Computed values

half-Heusler TiRhSb (F-43m) was studied in PET-MAD-S 1.6 (machine-learned potential), where its ΔHf equals -0.95 eV per atom.
C_N (3-fold site) in KH8N3 (C2221) (1 out of 18) was studied in DFT (r2SCAN) (remark: doubtful), where its highest spin moment of any atom equals 0.216 μ_B.
WMo3S2Se6 (Pmm2) was studied in TASK, where its calculated widest DOS gap near the Fermi level EF equals 1.053 eV and its calculated energy gap between occupied and unoccupied states equals 1.053 eV.
Within vdW-DF2, Ni_Zn (site 3 of 3) in MgLa2Zn4Si3 (P-4m2) (doped with 25% nickel) is found to have a D(E) averaged from about 0.4 eV below to about 0.4 eV above EF of 0.379 states/eV per atom.
Cd substituting for Zn in ZnReF6 (R-3) (1 in 4) was studied in DFT (r2SCAN), where its length of lattice vector a equals 5.101 Å, its length of lattice vector c equals 14.18 Å, its average bond length at the dopant site (6 nearest neighbors) equals 2.198 Å and its lattice volume change on a per-atom basis equals 2.724 %.
Cd_Mg^{0} (6-fold site) in Mg3CdSn2O8 (Imm2) (28-atom cell, chemical potentials of the pure elements) was studied in MACE-MPA-0 (machine-learned potential), where its formation energy equals 3.76 eV.
Ba2ZrGeO6 (Fm-3m) was studied in DFT (r2SCAN), where its length of lattice vector a equals 8.087 Å.
Within DFT (r2SCAN), V_Ga^{0} (site 1 of 5) in InGa5AlAs7 (R3m) (cell size N_atoms = 42) is found to have a mean outward NN displacement Δr around the defect of -0.135 Å and a greatest distance moved by any host atom of 0.196 Å.
Within DFT-PBEsol, V_In^{0} in Au9CuIn2 (P4/mmm) (24-atom cell, chemical potentials of the pure elements) is found to have a formation energy of 0.89 eV.
Cu2FeAlO4 (P-3m1) was studied in DFT-PBEsol, where its net magnetization equals 0.12 μB/atom.
NbRhCo4 (F-43m) was studied in rev-vdW-DF2, where its D(E) averaged from about 0.4 eV below to about 0.4 eV above EF equals 1.393 states/eV per atom, its spin polarisation of the electronic states near the Fermi level equals -49.81 % and its highest spin moment of any atom equals 1.300 μ_B.
Within DFT-PBEsol, V_S^{0} in ordered PuSe0.25S0.75 (Pm-3m) (32-atom cell, chemical potentials of the pure elements) is found to have a formation energy of 5.45 eV.
A neutral O vacancy (site 6 of 8) in Sn12GeSiO16 (P3m1) (30-atom cell) was studied in hybrid DFT (HSE06), where its calculated widest DOS gap near the Fermi level EF equals 1.281 eV and its calculated energy gap between occupied and unoccupied states equals 1.281 eV.
Within optB86b-vdW, the (11-20) surface of Pb2SnSeTe2 (P3m1) (8.9 Å film) is found to have an electron affinity χ of 3.92 eV.
Ni_Cu in SrCuGa2Al (I-4m2) (1 out of 5) was studied in DFT (r2SCAN), where its D(E) averaged from about 0.4 eV below to about 0.4 eV above EF equals 0.390 states/eV per atom.
ordered Hf0.2Ti0.8C (I4/m) was studied in DFT-PBEsol, where its elastic constant C33 equals 539.0 GPa, its elastic constant C44 equals 169.2 GPa, its VRH Poisson's ratio equals 0.213, its isotropic aggregate VP equals 8.586 km s⁻¹, its transverse sound velocity vt of the polycrystalline aggregate equals 5.186 km s⁻¹ and its Debye temperature from elastic wave velocities equals 782.0 K.